At the r2SCAN level, the C-La pair (C(O)–La(Hf)) in monoclinic HfO2 in P21/c (on O bonded to 4 Hf at 2.20 Å on average, magnetization 0 μB per cell at charge -1 and 1 μB per cell at charge -2, not the lowest-energy form at charge -2) (remark: a lower electronic state was found; such energies were too low in their lab check) shows a Franck-Condon photoionization energy for electron release from charge -2 of 3.37 eV.

At the HSE06 level, a vacancy of O next to a vacancy of O in HfZrO4 in Pc (on the O site with 2 Hf + 1 Zr neighbours at a mean 2.11 Å and the O site with 2 Hf + 2 Zr neighbours at a mean 2.19 Å, net spin 0 μB at charge -2 and 1 μB at charge -3) (remark: one charge is never the lowest (negative U); such energies were too low in their lab check) shows a Franck-Condon photoionization energy for electron release from charge -3 of 1.11 eV.